First-principles data

1. ScZn3Ag4 (Im-3m): PET-OMat-S (machine-learned potential) lowest optical-branch frequency at the BZ center (negative for an imaginary mode) -26.74 cm-1